{"formula": "Ba2LaAg5S6", "sg": "C2/m", "xc": "r²SCAN+SOC", "900 K undoped thermopower along the axis of third-highest σ [μV/K]": 35}
{"formula": "Sc2PtSi2", "sg": "P4/mbm, no. 127", "xc": "r2SCAN", "electric field gradient V_zz at Pt [×10²¹ V/m²]": -12.2, "(V_xx − V_yy)/V_zz at the Pt site": 0.00}
{"formula": "Ba2YCr3O7", "sg": "Pmmm, no. 47", "xc": "r²SCAN+SOC", "MAE per unit volume [MJ/m³]": 0.037, "magneto-crystalline anisotropy energy E_MCA [meV per magnetic atom]": 0.014}
{"formula": "Tl2VIBr5", "sg": "Imm2, no. 44", "xc": "r²SCAN+U+rVV10 shifted to the HSE06 gap", "calculated blueshift of the absorption onset from the bandgap [eV]": 0.43, "direct-transition absorption onset at α = 10 × 10⁴ cm⁻¹ [eV]": 1.77, "α_direct at λ = 589 nm [per μm]": 14, "theoretical maximum power conversion efficiency of a 0.5 μm thick solar cell from direct absorption [%]": 20.7}